tetragonal RhPt<sub>4</sub>CrP in P4/mmm was studied in DFT-PBEsol, where its density of electronic states g(E) within roughly 0.2 eV on either side of the Fermi level equals 1.073 states/eV per atom, its spin polarization around the Fermi energy equals 71.02 %, its polycrystalline shear modulus in the Voigt-Reuss-Hill approximation equals 89.93 GPa, its isotropic Young's modulus in the Voigt–Reuss–Hill (VRH) scheme equals 240.8 GPa, its elastic stiffness c11 equals 347.4 GPa and its elastic stiffness c12 equals 227.0 GPa. tetragonal Ga<sub>2</sub>ZnTi in P4/mmm was studied in DFT-PBEsol, where its formation energy per atom equals -0.43 eV/atom.